Calculated properties

Mg2CdZnS4 (space group P3m1), lattice fixed to that of Mg2CdZnSe4
functional: DFT (r2SCAN)
electron effective mass: 0.22 m_e

ZrGeSi2O8 (space group P3m1), on the lattice of TiGeSi2O8
functional: hybrid DFT (HSE06)
calculated smallest direct gap: 5.968 eV

Fe2CoPtNi8 (space group Amm2), -3.6% uniaxial strain parallel to [001]
functional: DFT (PBEsol)
volume: 10.8 Å³/atom

WMoSe3Te, sheet, -0.75% uniaxial strain along a shortest lattice vector
functional: HSE06@PBE
calculated smallest direct gap: 1.889 eV

YTaCu2Si4 (space group P4mm), (110) plane strained biaxially by +1.6%
functional: DFT (PBEsol)
strain normal to the (110) plane: -0.858 %

Hf2GeSiTe2 (space group P-4m2), (001) plane strained biaxially by +3%
functional: DFT (PBEsol)
strain normal to the (001) plane: -8.170 %

CoNi3Si8 (space group I4/mmm)
functional: DFT (LDA)
remark: doubtful
density of states within about 0.4 eV of the Fermi level: 0.169 states/eV per atom

NbN (niobium nitride) (space group I4_1md)
functional: DFT (PBE)
calculated smallest direct gap: 0.651 eV

t-zirconia, +2.4% uniaxial deformation along [001], cell otherwise fixed
functional: rigid-ion Morse (force field)
remark: doubtful: this method may have relaxed the cell to another structure than the given one
energy relative to the unstrained cell: 12.78 meV/atom
uniaxial stress, positive in tension: 15.20 GPa

TiPt2PdSi4 (space group Pm), ε_biax = -4.5% in the (001) plane, all other strains zero
functional: DFT (r2SCAN)
density of states within about 0.2 eV of the Fermi level: 0.488 states/eV per atom
energy relative to the unstrained cell: 81.49 meV/atom
mean in-plane stress, positive in tension: -21.21 GPa

MnPS3 (space group C2/m), +2.4% biaxial strain in the (001) plane, other dimensions held
functional: hybrid DFT (HSE06)
magnetic moment: 0.00 μB/atom

Cs3BiSbI9 (space group P3m1), lattice fixed to that of Cs3BiSbBr9
functional: DFT (r2SCAN)
calculated band gap: 1.54 eV

HfTaNb2N4 (space group C2/m), +2% uniaxial deformation along [100], cell otherwise fixed
functional: DFT (PBE)
calculated band gap: 0.00 eV

SrCaTi2O6 (space group I-42m), (001) plane strained biaxially by -0.8%
functional: DFT (PBEsol)
remark: doubtful
hole mass (harmonic mean over directions): 1.196 m_e

CdIn (space group P-6m2)
functional: LAK
calculated band gap: 0.00 eV

NiO (space group Fm-3m), -1.6% biaxial strain in the (110) plane
functional: DFT (r2SCAN)
remark: not the ground state
calculated band gap: 0.66 eV
measured: unstrained NiO (NaCl type, Fm-3m): band gap 4.0 eV